DFT results

r2SCAN run on lithium barium orthophosphate (P6₃, no. 173) finished: calculated VBM–CBM gap = 5.3 eV
PBEsol run on SiC: 4H-SiC with 3 O added and 1 C removed, in charge state +2, structure 507dce finished: energy relative to the initial configuration = -2.54 eV